{"compound": "orthorhombic Ca3Ni2O5", "space_group": "Immm, #71", "method": "rigid-ion Morse (force field)", "remark": "doubtful: it relaxed to a cell whose proportions differ from the given one's by over 8%; without LO-TO splitting", "top zone-centre optical mode [cm⁻¹]": 708}
{"compound": "trigonal ordered Cd0.75Hg0.25S0.5Te0.5", "space_group": "P3m1, #156", "system": "+1% [0001] uniaxial strain", "method": "MACE-MPA-0 (machine-learned potential)", "cell volume per atom [Å³/atom]": 32}
{"compound": "cubic AuPdSb", "space_group": "P213, #198", "method": "DFT (PBEsol)", "ΔHf [eV/atom]": -0.2}
{"compound": "monoclinic ordered GaP0.5Sb0.5", "space_group": "Cm, #8", "method": "r2SCAN meta-GGA", "cell volume per atom [Å³/atom]": 24}
{"compound": "orthorhombic SrPdPt2O6", "space_group": "Cmmm, #65", "system": "under biaxial strain of +3% in the (100) plane", "method": "DFT (PBEsol)", "density of states within about 0.2 eV of the Fermi energy [states/eV per atom]": 0.293, "E_strain [meV/atom]": 18.71, "average in-plane stress (tensile positive) [GPa]": 7.697}
{"compound": "cubic LiZrPdGa", "space_group": "F-43m, #216", "method": "DFT (PBEsol)", "lowest optical phonon frequency at Γ (imaginary shown as negative) [cm⁻¹]": 167.7, "double refraction (ne − no)": 0.000}
{"compound": "NaGaIn2Br6", "space_group": "R-3", "method": "PET-MAD-S 1.6 (machine-learned potential)", "G_VRH [GPa]": 5.48, "Hill-averaged Young's modulus [GPa]": 14.73, "second-order elastic constant C11 [GPa]": 23.12, "second-order elastic constant C12 [GPa]": 13.46, "second-order elastic constant C13 [GPa]": 11.60, "second-order elastic constant C33 [GPa]": 22.60}
{"compound": "tetragonal Li4CuSi", "space_group": "P4/mmm, #123", "method": "r2SCAN meta-GGA", "ρ × λ parallel to the c axis [10⁻¹⁶ Ω m²]": 70.54}